compound	system	method	remark	most-stable-site segregation energy, bulk CuAl2 same-site reference, negative when bound [eV]
Mg substituted on the Al site at the (211) twin boundary in CuAl2 (θ phase)	1.36 solute atoms per nm²	RPBE	not checked against measurements; may include another fault beside the boundary	-0.29